Task: estimate the r2SCAN result for orthorhombic AgAlSeS (I2_12_12_1).
Answer: specific heat at constant volume at 298 K 0.366 J/(g K)

Task: estimate the r²SCAN+rVV10 result for triclinic C10H12Br2CuN4O2 (P-1).
Answer: specific heat at constant volume at 298 K 0.721 J/(g K)

Q: What does r²SCAN+rVV10 give for monoclinic YPO4·2H2O (C2/c)?
A: The specific heat at constant volume at 298 K is 0.745 J/(g K).

Task: estimate the r2SCAN result for Cu3TaSe3S (R3m).
Answer: specific heat at constant volume at 298 K 0.292 J/(g K)

Task: estimate the r2SCAN result for orthorhombic CaTi2SnO6 (Amm2).
Answer: specific heat at constant volume at 298 K 0.553 J/(g K)

Task: estimate the r2SCAN result for cubic CsXeF7 (cesium heptafluoroxenate) (P2_13).
Answer: specific heat at constant volume at 298 K 0.488 J/(g K)

Task: estimate the r2SCAN result for orthorhombic K2NaAlO3 (Cmme).
Answer: specific heat at constant volume at 298 K 0.804 J/(g K)

Task: estimate the r2SCAN result for rhombohedral Mn2GaCr3S8 (R-3m).
Answer: specific heat at constant volume at 298 K 0.523 J/(g K)

Task: estimate the r2SCAN result for orthorhombic TlF3 (thallium(III) fluoride) (Pnma).
Answer: specific heat at constant volume at 298 K 0.336 J/(g K)

Task: estimate the r2SCAN result for monoclinic Bi3In5S12 (C2/m).
Answer: specific heat at constant volume at 298 K 0.293 J/(g K)

Task: estimate the r²SCAN+U result for beta-LFP.
Answer: specific heat at constant volume at 298 K 0.749 J/(g K)

Q: What does r2SCAN give for rhombohedral KScS2 (R-3m)?
A: The specific heat at constant volume at 298 K is 0.620 J/(g K).

Task: estimate the r²SCAN+rVV10 result for tetragonal La5GaSe8 (I-4).
Answer: specific heat at constant volume at 298 K 0.243 J/(g K)

Q: What does r2SCAN give for tetragonal LiBeAs (P4/nmm)?
A: The specific heat at constant volume at 298 K is 0.697 J/(g K).

Q: What does r²SCAN+U give for monoclinic NaDyNiWO6 (P2_1)?
A: The specific heat at constant volume at 298 K is 0.369 J/(g K).

Q: What does r2SCAN give for triclinic KSn(SO4)F (P-1)?
A: The specific heat at constant volume at 298 K is 0.541 J/(g K).

Q: What does r2SCAN give for monoclinic Cu2ZrTe2S (C2/m)?
A: The specific heat at constant volume at 298 K is 0.280 J/(g K).

Q: What does r2SCAN give for Sr6YGa(BO3)6 (R-3)?
A: The specific heat at constant volume at 298 K is 0.522 J/(g K).

Task: estimate the r2SCAN result for monoclinic Na2ZnGeO4 (Pc).
Answer: specific heat at constant volume at 298 K 0.631 J/(g K)

Task: estimate the r²SCAN+U result for rhombohedral CoAl3O6 (R3).
Answer: specific heat at constant volume at 298 K 0.671 J/(g K)

Q: What does r2SCAN give for tetragonal Zn4O3S (I-42m)?
A: The specific heat at constant volume at 298 K is 0.486 J/(g K).

Q: What does r2SCAN give for orthorhombic Cu2ZnSiSe2S2 (Fmm2)?
A: The specific heat at constant volume at 298 K is 0.408 J/(g K).

Q: What does r2SCAN give for Sr-åkermanite (strontium magnesium disilicate)?
A: The specific heat at constant volume at 298 K is 0.568 J/(g K).

Q: What does r²SCAN+U give for Mn5O8 (C2/m)?
A: The specific heat at constant volume at 298 K is 0.585 J/(g K).